DFT results

compound  case  method  remark  energy relative to the wurtzite phase [meV per formula unit]
Zn/O co-substituted zinc-blende Al0.67Sc0.33N with cation-site Zn and anion-site O fractions of 2.08% and 2.08% respectively  stress-free, Al31Sc16ZnN47O SQS supercell, one configuration  DFT (PBEsol)  not checked against measurements  99.7
zinc blende AlN with Y on 8.33% of the cation sites  stress-free, one quasi-random Al44Y4N48 cell  r²SCAN+rVV10  not checked against measurements  33.2
sphalerite-structure AlN:(B,Gd) with 16.7 at.% B and 16.7 at.% Gd relative to all cations  stress-free, Al32B8Gd8N48 SQS supercell, one configuration  HSE06 on r²SCAN+rVV10 geometries  not checked against measurements; sensitive to the k-mesh or electronic state  63.7
AlN:Sr,Zr (8.33 and 8.33 cat%, respectively), layered hexagonal structure with the layers fixed flat  stress-free, Al40Sr4Zr4N48 SQS supercell, one configuration  r2SCAN meta-GGA  not checked against measurements  271.2
sphalerite-structure AlN:(B,Gd) with 12.5 at.% B and 12.5 at.% Gd relative to all cations  stress-free, Al36B6Gd6N48 SQS supercell, one configuration  HSE06 on r²SCAN+rVV10 geometries  not checked against measurements  48.6
Ca-doped zincblende GaN (18.8% cation substitution) with charge-compensating vacancies on 6.25% of the N sites  stress-free, Ga39Ca9N45 SQS supercell, one configuration  r2SCAN meta-GGA  not checked against measurements  80.9
hexagonal Al0.67Sc0.33N (layered, basal planes fixed flat) with site occupancies of 8.33% Zn (cation) and 8.33% O (anion)  stress-free, Al28Sc16Zn4N44O4 SQS supercell, one configuration  r²SCAN+rVV10  not checked against measurements  86.2
sphalerite-structure AlN:(Be,Ge) with 16.7 at.% Be and 16.7 at.% Ge relative to all cations  stress-free, Al32Be8Ge8N48 SQS supercell, one configuration  r2SCAN meta-GGA  not checked against measurements  8.9
sphalerite-structure GaN:(Sr,Si) with 8.33 at.% Sr and 8.33 at.% Si relative to all cations  stress-free, Ga40Sr4Si4N48 SQS supercell, one configuration  r2SCAN meta-GGA  not checked against measurements  -3.7
AlN:Ca,Sn (12.5 and 12.5 cat%, respectively), layered hexagonal structure with the layers fixed flat  stress-free, Al36Ca6Sn6N48 SQS supercell, one configuration  HSE06 on r²SCAN+rVV10 geometries  not checked against measurements  241.2
cubic rocksalt (B1) GaN with beryllium and hafnium substituting 12.5% and 12.5% of the cations, respectively  stress-free, Ga36Be6Hf6N48 SQS supercell, one configuration  HSE06 on r²SCAN+rVV10 geometries  the same calculation in r2SCAN+rVV10 missed its lab check  656.5
sphalerite-structure GaN:(Mg,W) with 12.5 at.% Mg and 4.17 at.% W relative to all cations  stress-free, Ga40Mg6W2N48 SQS supercell, one configuration  r²SCAN+rVV10  not checked against measurements  17.8
AlN:Zn,Sn (12.5 and 12.5 cat%, respectively), layered hexagonal structure with the layers fixed flat  stress-free, Al36Zn6Sn6N48 SQS supercell, one configuration  r²SCAN+rVV10  not checked against measurements  271.9
cubic rocksalt (B1) GaN with lithium and silicon substituting 8.33% and 16.7% of the cations, respectively  stress-free, Ga36Si8Li4N48 SQS supercell, one configuration  DFT-LDA  the same calculation in r2SCAN+rVV10 missed its lab check  710.0
rock salt AlN with Sb on 8.33% of the cation sites  stress-free, one quasi-random Al44Sb4N48 cell  DFT-LDA  the same calculation in r2SCAN+rVV10 missed its lab check  327.6
sphalerite-structure Al0.75Sc0.25N:(Zn,Zr) with 2.08 at.% Zn and 2.08 at.% Zr relative to all cations  stress-free, Al34Sc12ZrZnN48 SQS supercell, one configuration  r²SCAN+rVV10  not checked against measurements  106.8
sphalerite-structure AlN:(Mg,W) with 12.5 at.% Mg and 4.17 at.% W relative to all cations  stress-free, Al40Mg6W2N48 SQS supercell, one configuration  HSE06 on r²SCAN+rVV10 geometries  not checked against measurements  56.5
sphalerite-structure GaN:(Li,Si) with 2.08 at.% Li and 4.17 at.% Si relative to all cations  stress-free, Ga45Si2LiN48 SQS supercell, one configuration  r²SCAN+rVV10  not checked against measurements  22.1
cubic rocksalt (B1) ZnO doped with zirconium on 2.08% of the cation sites, charge-balanced by vacancies on 2.08% of the cation sites  stress-free, Zn46ZrO48 SQS supercell, one configuration  r²SCAN+rVV10  this method missed its lab check  112.4
sphalerite-structure Al0.67Sc0.33N:(Zn,Hf) with 8.33 at.% Zn and 8.33 at.% Hf relative to all cations  stress-free, Al24Sc16Hf4Zn4N48 SQS supercell, one configuration  r²SCAN+rVV10  not checked against measurements  121.5
sphalerite-structure GaN:(Zn,Ge) with 16.7 at.% Zn and 16.7 at.% Ge relative to all cations  stress-free, Ga32Zn8Ge8N48 SQS supercell, one configuration  DFT-LDA  not checked against measurements  -14.7
cubic rocksalt (B1) Al0.75Sc0.25N with zinc and silicon substituting 4.17% and 4.17% of the cations, respectively  stress-free, Al32Sc12Si2Zn2N48 SQS supercell, one configuration  DFT (PBEsol)  the same calculation in r2SCAN+rVV10 missed its lab check  118.2
rock salt GaN with Be on 8.33% of the cation sites and Ti on 8.33% of the cation sites  stress-free, one quasi-random Ga40Be4Ti4N48 cell  r²SCAN+rVV10  this method missed its lab check  742.1
zinc blende AlN with Mg on 25% of the cation sites and Hf on 25% of the cation sites  stress-free, one quasi-random Al24Mg12Hf12N48 cell  r2SCAN meta-GGA  not checked against measurements  168.6